Computed values

* Cu₂Ga₂Se₃S (space group C2, No. 5): a fit to the RPA's screening (on r²SCAN's bands) range-separation parameter 1.24 Å⁻¹
* PtSnSe (space group P213), (100) surface: r²SCAN+rVV10 VBM depth below vacuum 5.2 eV
* NiGaGe (nickel gallium germanide) (space group F-43m, No. 216): r2SCAN compression modulus 120 GPa
* Mo2Ni3Si (space group P63/mmc), (11-23) surface: r2SCAN surface formation energy 3.0 J/m2
* Li₂₃AgNb₈O₃₂ (lithium silver niobium oxide) (space group Cm, No. 8): HSE06 calculated E_g^SOC 4.17 eV, volumetric mass density 4.16 g/cm^3, E_compound − E_competing phases 21 meV atom⁻¹
* MgInBr3 (space group Pnma), (102) surface: r²SCAN+rVV10 surface formation energy 0.2 J/m2
* Ca3TlN (space group Pm-3m): PBEsol volumetric mass density 4.85 g/cm^3, E_compound − E_competing phases 29 meV atom⁻¹, electronic density of states at the Fermi level N(E_F) 0.63 per eV per atom
* Pd₃Tl₂Se₂ (palladium thallium selenide) (space group R-3m, No. 166), (0001)-oriented surface: RPA, on RPBE's structures (remark: relaxed again to a volume 11% larger than its try's) E_ads^RPA(OH) 0.84 eV, oxygen adsorption energy in the random phase approximation 2.03 eV, RPA relative adsorption energy E_ad(O) − E_ad(OH) 1.19 eV
* α-SrAl₂O₄, (0 0 1)-oriented surface: r2SCAN surface formation energy 1.3 J/m2
* Zr₂InN MAX phase, (10-10)-oriented surface: RPBE H adsorption energy (RPBE) -0.57 eV, RPBE adsorption energy of OH -1.512 eV, difference in adsorption energy (H minus OH) calculated with the RPBE functional 0.94 eV
* Ta₂MoS₆ (tantalum molybdenum sulfide) (space group P6₃/m, No. 176): r²SCAN+rVV10 net magnetization 0.0 μB/atom
* BaBi₄O₉ (barium bismuth oxide) (space group P2/c, No. 13): r2SCAN volumetric mass density 8.34 g/cm^3, E_compound − E_competing phases 72 meV atom⁻¹, crystal binding energy relative to isolated atoms 3.98 eV per atom